1. cubic MgHfRhGa (F4̄3m, No. 216): r2SCAN meta-GGA unit-cell parameter a 6.442 angstrom, ρ_calc 9.328 g/cm³, average distance from each atom to its closest neighbor 2.789 angstrom
2. rhombohedral Nb₂Ni₃Co (R3̄m, No. 166), at 10 GPa: DFT (PBEsol) unit-cell parameter a 4.653 angstrom, unit-cell parameter c 11.51 angstrom, ρ_calc 9.713 g/cm³, average distance from each atom to its closest neighbor 2.463 angstrom, d_min(Co–first shell) 2.342 angstrom, distance from Co to its farthest first-shell neighbor 2.342 angstrom
3. rhombohedral Ba₂STe (R3̄m, No. 166): r2SCAN meta-GGA unit-cell parameter a 4.751 angstrom, unit-cell parameter c 23.46 angstrom, ρ_calc 4.719 g/cm³, average distance from each atom to its closest neighbor 3.320 angstrom, minimum distance from Ba to any other atom 3.268 angstrom
4. cubic Sn₃InO (Pm3̄m, No. 221): r2SCAN meta-GGA unit-cell parameter a 4.863 angstrom, ρ_calc 7.030 g/cm³, average distance from each atom to its closest neighbor 2.633 angstrom, mean bond length at the Sn site for 2-fold coordination 2.432 angstrom
5. trigonal Zn₄SSe₃ (P3m1, No. 156), -1.5% biaxial strain in the (0001) plane: r2SCAN meta-GGA unit-cell parameter a 3.892 angstrom, unit-cell parameter c 13.10 angstrom, ρ_calc 5.126 g/cm³, average distance from each atom to its closest neighbor 2.390 angstrom, d_min(S–first shell) 2.332 angstrom, distance from S to its farthest first-shell neighbor 2.364 angstrom
6. monoclinic HfSnS₂Se₂ (Cm, No. 8), -1.5% uniaxial strain along [001]: r2SCAN+D3(BJ) unit-cell parameter a 13.70 angstrom, b-axis length 3.721 angstrom, unit-cell parameter c 6.419 angstrom, ρ_calc 5.896 g/cm³, average distance from each atom to its closest neighbor 2.577 angstrom, d_min(Sn–first shell) 2.600 angstrom
7. orthorhombic Ta₂Mo₂CN₃ (Pmm2, No. 25): r2SCAN meta-GGA unit-cell parameter a 2.921 angstrom, b-axis length 5.758 angstrom, unit-cell parameter c 4.994 angstrom, ρ_calc 12.01 g/cm³, average distance from each atom to its closest neighbor 2.198 angstrom
8. tetragonal Na₂ClBr (P4̄m2, No. 115): HSE06 hybrid DFT unit-cell parameter a 4.536 angstrom, unit-cell parameter c 6.359 angstrom, ρ_calc 2.048 g/cm³, average distance from each atom to its closest neighbor 2.740 angstrom, mean bond length at the Na site for 4-fold coordination 2.771 angstrom